DFT results

r²SCAN+rVV10 run on adsorbed Cl atom on Si(100)-2×1 with each dimer capped by one OH and one H and all OH groups along one side of the row, coverage 0.85 per nm² (remark: a bond of the surface opens) finished: vacuum level shift on adsorption = 0.08 eV, magnitude of the adsorbate's Hirshfeld spin moment = 0.07 μB
r²SCAN+rVV10 on rescaled rev-vdW-DF2 geometries run on F substituting for one Ir atom 2.2 Å beneath the stepped Ir(211) surface (remark: the same calculation in rev-vdW-DF2 missed its lab check on pure metals) finished: substitution energy (F taken from gaseous HF minus ½ H2, Ir returned to solid Ir) = 3.64 eV, segregation energy (from the like site 4.6 Å deep, negative if this site is favored) = -0.71 eV
r²SCAN+rVV10 run on Ga-doped polar orthorhombic Hf₀.₅Zr₀.₅O₂ (Pca2₁) with Ga on 6.25% of cation sites and charge-compensating vacancies on 1.56% of O sites, (111) film at +2% biaxial strain, one quasi-random Hf15Zr15Ga2O63 cell finished: mean Born effective charge of Ga = 3.48 e, mean Born effective charge of Hf = 5.22 e, mean Born effective charge of Zr = 5.28 e, mean Born effective charge of O = -2.61 e
LAK on r²SCAN geometries run on amorphous In-Ga-Zn oxide (In:Ga:Zn = 1:1:2), H that isn't a hydroxyl's at an O vacancy holding one H (charge 0; with one electron trapped on metals) (remark: not checked against measurements; a learned potential made the glass; such forms are almost never the stable ones; most sites may ionize in a larger cell) finished: isotropic ¹H hyperfine coupling (mean over 12 sites) = 27 MHz, isotropic ¹H hyperfine coupling (lowest of 12 sites) = 4 MHz, isotropic ¹H hyperfine coupling (highest of 12 sites) = 107 MHz, scatter (1σ) of the isotropic ¹H hyperfine coupling (over 12 sites) = 30 MHz
r²SCAN+rVV10 run on a free-standing (111) film of 5 cation layers cut from monoclinic (P21/c) ZrO2, with 5 H2O taken up on each face per 49 Å² cell (remark: this method missed its lab check) finished: surface energy (mean of both faces, relative to the crystal and free H2O at 0 K) = -0.44 J/m², energy change from the bare film (per H2O taken up, negative if favorable) = -1.237 eV
B2GP-PLYP-D3(BJ)//ωB97X-D3(BJ) run on CClI₂ + F⁺ + 2e⁻ channel in the electron ionization of gas-phase CFClI₂ (remark: this method's mean absolute error is over its lab check's limit) finished: thermochemical threshold energy at 0 K = 21.58 eV
PBEsol (partly with r²SCAN force constants) + T-matrix and Boltzmann transport run on monoclinic hafnium dioxide [P2₁/c], hafnium-site aluminum, charge +1, no free-carrier scattering, 1e20 defects/cm³, averaged over directions (remark: the same calculation in r2SCAN missed its lab check on dopants that give free carriers; the defect's scattering is probably a little low; the host's anharmonic force constants fit less well than usual; rough, as a distortion around the defect is nearly unstable) finished: reduction of the lattice thermal conductivity at 300 K = 30 %, added thermal resistivity at 300 K = 33 m K/kW
ωB97X-D3(BJ) run on gaseous InMe2(NMe3), name: dimethyl(trimethylamine)indium finished: In-C distance (center to ligand) = 2.190 Å, In-N distance = 2.428 Å, C-In-C angle = 117 degrees, C-In-N angle = 96 degrees
transition-state theory on PBE0-D3(BJ) run on gas-phase reaction HfCl3(NEtMe) → HfHCl3 + MeN=CHMe (remark: not checked against measurements; the saddle lies below the separated products) finished: log10 of the high-pressure rate constant in s⁻¹ (200 °C) = -7.1, log10 of the high-pressure rate constant in s⁻¹ (300 °C) = -3.5, log10 of the high-pressure rate constant in s⁻¹ (400 °C) = -1.0
RPBE run on O at the coincidence boundary between Mo (110) and TiN (001), one solute atom per 0.84 nm², matched at 12:10 surface cells, rotated by 26.2°, TiN strained by -1.9% and -4.1% (remark: not checked against measurements; an idealized interface, with no sites tried inside the TiN) finished: segregation energy from an interstitial site in bulk Mo (negative if bound) (most stable site) = -2.51 eV
HSE06 hybrid DFT run on α-quartz SiO2 [P3221], Sn on Si's site next to a vacancy of O, charge +1, spin 1/2, about C1 symmetry, nucleus: O with 2 Si at 1.62 to 1.63 Å, 3.35 Å from the atom with the most spin (remark: this charge is never the stable one) finished: principal ¹⁷O hyperfine value (smallest in size) = -4.88 MHz, principal ¹⁷O hyperfine value (middle in size) = -4.89 MHz, principal ¹⁷O hyperfine value (largest in size) = -8.92 MHz, core-polarization part of the isotropic ¹⁷O hyperfine coupling = 0.84 MHz
HSE06 hybrid DFT run on cubic In₄AsP₃ [P4̄3m], molybdenum interstitial, an ordered alloy (remark: a lower state may be missing; this method missed its lab check) finished: lowest stable charge = 0.00 e
LAK on r²SCAN geometries run on amorphous In-Ga-Zn-O (In:Ga:Zn = 2:2:1), O atom (bonded to 1 In, 1 Ga and 1 Zn; 3.50 Å from the defect) at interstitial H (charge -1; as a hydroxyl; nearest metals Ga at 2.4 Å, Zn at 2.6 Å, Zn at 2.6 Å, In at 2.8 Å and Ga at 2.9 Å) (remark: such values missed their lab check; a learned potential made the glass; it may ionize in a larger cell; metals trap two of the electrons, and in HSE06 such forms are almost never as stable as charge +1) finished: quadrupole coupling C_Q of ¹⁷O = 4.66 MHz
RPBE run on Cu_6/WC(0001)-W (clean surface, W-terminated), unreacted with the surface (remark: the same calculation in r2SCAN+rVV10 missed its lab check; a larger cell may hold a lower, longer shape) finished: energy of the heaped or upright form less the flat-lying form = 0.57 eV
r²SCAN+rVV10 run on wurtzite AlN with Zn on 16.7% of the cation sites and Si on 16.7% of the cation sites, (0001) film at +3% biaxial strain, one quasi-random Al32Zn8Si8N48 cell finished: effective coordination number of N = 3.7, mean bond length of N = 1.891 Å
ωB97M-V//PBE0-D3(BJ) run on gas-phase reaction ZrF4(NH2Me) → ZrF4 + MeNH2 (remark: not checked against measurements) finished: bond dissociation enthalpy at 298 K = 104.1 kJ/mol, Gibbs energy of reaction at 298 K and 1 bar = 62 kJ/mol, Gibbs energy of reaction at 500 K and 1 bar = 31 kJ/mol, Gibbs energy of reaction at 700 K and 1 bar = 1 kJ/mol
PBEsol ΔSCF on r²SCAN+rVV10 geometries run on non-crystalline Si₃N₄ functionalized with NH₂ at 4.3 groups/nm² and NH at 4.3 groups/nm², C atom (bonded to 3 H and N; C-N 1.46 Å) of intact adsorbed Hf(NMe2)4, coverage 0.86 per nm² (remark: not checked against measurements; one small patch, and a learned potential made the glass; the surface is metastable, as it has a lower form; a bond of the surface opens) finished: core-level C 1s binding-energy shift (relative to C bonded to 3 H and N in gaseous Hf(NMe2)4) = -1.77 eV
optB88-vdW//rev-vdW-DF2 run on the reaction SiH2OC(CF3)(CHC(CF3)(O))* → hfac* + SiH2* on Ru(0001), hfac: hexafluoroacetylacetonate (remark: not checked against measurements) finished: reaction energy (each species adsorbed separately) = -0.04 eV
r²SCAN-D4//ωB97X-D3(BJ) run on gaseous Ta(NEt)H3, name: (ethylimido)trihydridotantalum (remark: not checked against measurements) finished: vertical ionization energy = 9.49 eV, adiabatic ionization energy = 9.06 eV, vertical electron affinity = 0.46 eV, adiabatic electron affinity = 0.67 eV, anion vertical detachment energy = 1.03 eV
r²SCAN+rVV10//rev-vdW-DF2 run on HBr(a) → Br(a) + H(a) dissociation step on the Si-terminated NbSi₂(101̄2) facet (remark: the same calculation in rev-vdW-DF2 missed its lab check; the saddle is mainly another motion than the bond's breaking) finished: activation barrier from the adsorbed reactant = 0.09 eV, energy of the transition state relative to the gas-phase reactant = -0.19 eV
rev-vdW-DF2 run on HCO on the Ni/Si-terminated NiSi(010) surface (b < a < c setting) finished: net Bader charge on the adsorbate = -1.53 e, work function change on adsorption (one adsorbate per 1.16 nm²) = -0.02 eV, highest harmonic wavenumber of the adsorbate = 2995 cm-1
rev-vdW-DF2 run on layer of O adatoms on the (111) surface of Cu, 0.9 nm² cell (remark: the surface itself rearranges; at best metastable in rev-vdW-DF2; lies above a mixture of thinner and denser layers in rev-vdW-DF2; may be far too high, as forms that rebuild the surface were set aside) finished: mean formation energy per adsorbate (11.1 per nm², against O2(g)) = -1.13 eV
HSE06 ΔSCF on r²SCAN+rVV10 geometries run on bare hexagonal La₂O₃(0001) surface, Cl atom (in Cl3Hf; bonded to Hf) of the adsorbed product of the step HfCl4 → HfCl3* + Cl*, coverage 0.83 per nm² (remark: not checked against measurements; the product may have lower forms; a little less sure, as it converged slowly) finished: core-level Cl 2p3/2 binding-energy shift (relative to Cl bonded to Hf in gaseous HfCl4) = -3.36 eV
ωB97M-V//ωB97X-D3(BJ) run on gas-phase dissociation TaCl4(OCH2CF3)⁺ (rearranged) → TaCl4⁺ + OCH2CF3 (remark: not checked against measurements) finished: dissociation energy at 0 K = 1.25 eV
rev-vdW-DF2//r²SCAN+rVV10 run on β-ZrF₄(100) carrying one extra ZrF₄ formula unit, reaction Zr* + 4 F* + Sn(acac)2(g) → ZrF3(acac)(g) + SnF(acac)(g) at the added Zr atom (originally bonded to 6 F), 1.54 nm² cell (remark: r2SCAN+rVV10 missed its lab check on which materials etch) finished: overall reaction energy per atom removed = 0.96 eV
r2SCAN meta-GGA run on cubic Mo (molybdenum) [Im3̄m], in tension along [111], other stresses relaxed (remark: past the first instability in r2SCAN) finished: volume change (at 22.5% tensile strain) = 8.4 %, volume change (at 25% tensile strain) = 9.2 %, volume change (at 27.5% tensile strain) = 9.7 %
r²SCAN+rVV10 with PBEsol's Born charges and ε∞ run on rutile-phase TiO₂ doped substitutionally with 1 Al in place of Ti and interstitially with 1 H per 8 formula units, lowest arrangement found, (110) film clamped to the lattice of RuO2, space group P1, the ideal rutile cell's axes a ≤ b, single domain at 0 K and fixed strain (remark: this method missed its lab check; a very soft mode makes the permittivity uncertain normal to the film; the cell is polar, so this may be a frozen ferroelectric's response; undoped rutile TiO2 comes out much too soft) finished: mean static permittivity = 149, static permittivity normal to the film = 213, static permittivity along a = 128, static permittivity along b = 150, static permittivity along c = 169
ωB97M-V//ωB97X-D3(BJ) run on gas-phase dissociative ionization e⁻ + GeH3(OiPr) → GeH2(OiPr) + H⁺ + 2 e⁻ (remark: not checked against measurements) finished: thermochemical threshold energy at 0 K = 16.90 eV
DD-r²SCAN run on monoclinic HfZrO₄ (HZO) [Pc], complex of zirconium-site aluminum and oxygen-site carbon, an ordered alloy, in its lowest form at each charge (remark: not checked against measurements) finished: lowest principal value of the elastic dipole (positive if it expands the crystal) (charge +3, Fermi level at the valence band top) = -0.3 eV, middle principal value of the elastic dipole (positive if it expands the crystal) (charge +3, Fermi level at the valence band top) = 4.8 eV, highest principal value of the elastic dipole (positive if it expands the crystal) (charge +3, Fermi level at the valence band top) = 9.2 eV
r2SCAN meta-GGA run on a-InGaZnO₄ cooled at a rate of 270 × 10¹² K/s, O atom (bonded to 4 In; 3.77 Å from the defect) at interstitial H (charge -1; as H on metal; nearest metals In at 1.8 Å, In at 1.9 Å, In at 2.6 Å, Zn at 3.2 Å and In at 3.6 Å) (remark: such values missed their lab check; a learned potential made the glass; usually not the lowest form at this charge) finished: quadrupole coupling C_Q of ¹⁷O = -1.20 MHz, field-gradient asymmetry η = 0.68
ωB97M-V//r²SCAN+rVV10 run on MgCl₂(101̄4) slab, reaction Mg* + DME(g) → Mg(DME)* (DME = 1,2-dimethoxyethane) at a top Mg atom (originally bonded to 5 Cl), 1.56 nm² cell (remark: not checked against measurements) finished: reaction energy of the ligand's uptake = -1.45 eV
r²SCAN + dilute-defect thermodynamics with r²SCAN vibrations run on cubic Al₃Zr (zirconium trialuminide) [Pm3̄m], aluminum interstitial, in an open site, not as a dumbbell, lowest such form found (remark: not checked against measurements) finished: log10 of the equilibrium concentration per lattice site at 400 °C (stoichiometric crystal) = -24.2, log10 of the equilibrium concentration per lattice site at 400 °C (0.2 at.% excess Al) = -23.1, log10 of the equilibrium concentration per lattice site at 400 °C (0.2 at.% excess Zr) = -25.3